AuGaLi₂ [F4̄3m] | HSE | DOS within ~0.2 eV of EF: 0.258 states/eV per atom | mean carrier speed at the Fermi energy: 12.05 10⁵ m/s